{"formula": "clean (0001) surface of ruthenium", "case": "reaction Ta(NtBu)(NMe2)3 → C10H26N4Ta* + H* (by C-H scission; Ta(NtBu)(NMe2)3 = (tert-butylimido)tris(dimethylamido)tantalum) at a full inhibitor layer of aniline (bound by aniline → C6H6N* + ½ H2; 1.9 per nm²), surface cell area 1.57 nm², p = 10 Pa", "xc": "transition-state theory on r2SCAN+rVV10", "remark": "not checked against measurements; with estimated vibrations", "Arrhenius activation energy of the reaction from the adsorbed state at 250 °C [eV]": 0.48, "log10 A (s⁻¹), reaction from the adsorbed state, 250 °C": 8.8, "log10 of the surface reaction rate constant relative to the adsorbed state, k in s⁻¹, T = 250 °C": 4.2, "log10(k_−1/s⁻¹) for the reverse step at 250 °C": 5.5, "log10 of the probability of reaction per gas-surface collision at 250 °C": -5.6}
{"formula": "thermal ALD of TiAl on Al-terminated γ-TiAl(110) from Ti(N(CH3)2)2Cl2, then Al(CH3)3, then H2", "case": "doses: 10 Pa for 2 s then 100 Pa for 10 s then 100 Pa for 10 s, with 5 s purges", "xc": "a mean-field microkinetic model on optB88-vdW//rev-vdW-DF2 (worse than guessing on published processes)", "remark": "this model missed its lab check; growth from the precursor alone may be false; the model has no sink for the precursor's carbon, so any that stays limits growth; saturation is unsure, as dense layers rebuild the surface; no growth of TiAl, with solid TiC favoured; that may be false, as this functional puts deposition too far uphill", "net Al deposition per ALD cycle at 100 °C [atoms/nm²]": 0.00, "net Ti deposition per ALD cycle at 100 °C [atoms/nm²]": 0.00}
{"formula": "Y-doped tetragonal (P42/nmc) HfO2 with Y on 6.25% of cation sites and compensating vacancies on 1.56% of O sites", "case": "εxx = εyy = +1% referred to the polar phase's (111) plane, this phase's own lowest-energy orientation, one SQS realization, Hf30Y2O63", "xc": "r2SCAN+rVV10", "remark": "not checked against measurements; the tetragonal cell is distorted, and is tetragonal only on average", "shortest lattice parameter of the pseudocubic cell [Å]": 5.082, "length of the middle pseudocubic axis [Å]": 5.091, "largest pseudocubic lattice parameter [Å]": 5.180}
{"formula": "Y single atom on pristine 1T-phase PtS2 monolayer, free-standing", "case": "as adsorbed, periodic sheet model with 48 atoms", "xc": "HSE06+rVV10 on r2SCAN+rVV10 geometries", "HOMO energy relative to the vacuum level on the atom's side [eV]": -5.27, "energy of the lowest unoccupied state referenced to the atom-side vacuum level [eV]": -4.20}
{"formula": "dissociative electron attachment to gas-phase AsO2Br yielding AsOBr⁻ + O", "xc": "CCSD(T)//ωB97X-D3(BJ)", "remark": "not checked against measurements", "thermodynamic threshold energy at 0 K [eV]": 1.18}
{"formula": "amorphous In-Ga-O with In:Ga = 3:1", "case": "O atom (bonded to 4 Ga at 1.91 to 2.05 Å), pristine, quenched model 1", "xc": "r2SCAN with semicore states", "remark": "such values missed their lab check; a learned potential made the glass", "¹⁷O quadrupolar coupling constant C_Q [MHz]": 2.65}
{"formula": "(100) surface of β-ZrF4", "case": "ligand transfer F* + SiCl(CH3)3 → Cl* + SiF(CH3)3, which hands Cl to a top Zr atom (originally bonded to 6 F), in-plane supercell area: 1.54 nm2", "xc": "r2SCAN+rVV10", "new Cl–Zr bond length in the product [Å]": 2.32}
{"formula": "one Si dopant at a first-layer Al lattice site of the Al(111) slab", "xc": "r2SCAN+rVV10 on rescaled rev-vdW-DF2 geometries", "remark": "the same calculation in rev-vdW-DF2 missed its lab check on pure metals", "substitution energy of Si for Al relative to bulk Si and bulk Al [eV]": 0.46, "segregation energy ΔE_seg referenced to a like site 4.7 Å beneath the surface (negative values favour this site) [eV]": -0.09}